Calculated properties

| Compound | System | Functional | Remark | Result |
|---|---|---|---|---|
| amorphous SiO2 surface model (OH coverage = 4.1 nm⁻²) | band of the bend of OH bonded to Si (the lower in wavenumber of 2 such; 2 modes per cell) at the reacting site after the step O-H* + SiMe3(OMe) → O-SiMe2(OMe)* + CH4, in-plane cell area of 1.5 nm² | r²SCAN+rVV10 | such values missed their lab check in r2SCAN+rVV10; one small patch, and a learned potential made the glass; the product may have lower forms | harmonic wave number of the lowest-energy mode in the band 1062 cm^-1; highest harmonic frequency in the band 1095 cm^-1 |
| β-Si3N4(0001) with 6.0 NH2 and 6.0 NH per nm² | band of the antisymmetric C-H stretch of CH3 bonded to N (the lower in wavenumber of 2 such; 2 modes per cell) at the reacting site after the step N-Hf(NH2)(NMe2)2* + NH3 → N-Hf(NH2)2(NMe2)* + HNMe2 (earlier: Hf(NMe2)4 binds at N-H and loses NMe2 as HNMe2, then NH3 replaces the grafted group's NMe2 with NH2, releasing HNMe2), 1.5 nm² cell | r²SCAN+rVV10 | such values missed their lab check in r2SCAN+rVV10; the product may have lower forms | harmonic wave number of the lowest-energy mode in the band 2938 cm^-1; highest harmonic frequency in the band 2953 cm^-1; harmonic IR band position for out-of-plane polarization 2939 cm^-1; ν̃_harm for in-plane polarised light 2950 cm^-1 |